Calculated properties

α-KrF2, at 8 GPa by HISS → calculated direct band gap 6.181 eV
K2Cu2SeS (C2/m) by vdW-DF-cx (remark: doubtful: it includes the strain energy of another functional's geometry) → mixing energy relative to KCuSe and KCuS in the P63/mmc structure 1.833 meV atom⁻¹
hexagonal La2O3 (P-3m1), -1.5% uniaxial strain along [1-100] by WC → strain energy 1.326 meV atom⁻¹, uniaxial normal stress (compression negative) -1.760 GPa
trigonal CdBePH (P3m1) by PBEsol → mean atomic volume 12.9 Å³/atom
Li2Zn3Al (R-3m) by r²SCAN+D3(BJ) → mean atomic volume 15.4 Å³/atom
trigonal Sc2InAlN4 (P3m1) by DSH → calculated energy band gap 3.03 eV
tetragonal Y4Se3OF4 (I4mm) by r2SCAN (remark: doubtful) → harmonic mean of the directional hole effective masses 2.468 m₀
HfZr2SnC4 (P3m1) by PET-OMAD-S (machine-learned potential) → bulk modulus B_0 150 GPa
cubic ScLiZnAl (F-43m) by LDA → electronic density of states near the Fermi level (within about 0.2 eV) 0.372 states/eV per atom, mean carrier speed at the Fermi energy 5.738 10⁵ m/s
InGa2Al2As5 (I-4m2), -1.5% uniaxial strain along [110] by PBEsol → mean atomic volume 23.7 Å³/atom
TiSiO4 (I41/a) by MS1 → calculated energy band gap 2.90 eV
trigonal Zr2PtS3Se3 (P3m1) by rVV10 (remark: doubtful: the gap is so narrow that the bands may be inverted) → effective mass of electrons 0.60 m₀
rhombohedral KMg4Sb3 (R-3m) by r²SCAN+D3(BJ) → mean atomic volume 29.7 Å³/atom
Tl2HgSiSe4 (I-42m), +3.6% shear strain between [110] and [001] by r2SCAN → calculated energy band gap 1.22 eV
MgRh2Si (P4/mmm) by PBEsol → mean atomic volume 13.6 Å³/atom
monoclinic Sc4SnO8 (C2/m) by HSE06 → calculated direct band gap 5.290 eV